DFT results

PBEsol gives the Ga2InAsSb2 (010) surface (space group Imm2, orthorhombic) (t_film = 12.9 Å) an E_vac − E_VBM of 4.64 eV.

HSE06 predicts that the PtGeTe (010) surface (space group Pca2_1, orthorhombic) (t_film = 12.6 Å) has an E_vac − E_VBM of 5.25 eV.

r2SCAN gives a nanosheet of GaInTe2 (remark: doubtful) an E_vac − E_VBM of 5.63 eV.

HSE12s gives the Ra2GeO4 (001) surface (space group I4/mmm, tetragonal) (t_film = 6.7 Å) an E_vac − E_VBM of 3.80 eV.

N12-SX gives the CdPo (110) surface (space group F-43m, cubic) (t_film = 11.8 Å) an E_vac − E_VBM of 5.01 eV.

r²SCAN+rVV10 predicts that the (110) surface of GaAlNAs (space group P2221) (3.6 Å film) has an E_vac − E_VBM of 5.77 eV.

r2SCAN predicts that a (11-20) thin film of ZrCaP2 (thickness ≈ 9 Å, indices referred to the ordered cell) has an E_vac − E_VBM of 3.99 eV.

TPSS gives the GeS2 (010) surface (space group Fdd2, orthorhombic) (t_film = 9.4 Å) an E_vac − E_VBM of 6.31 eV.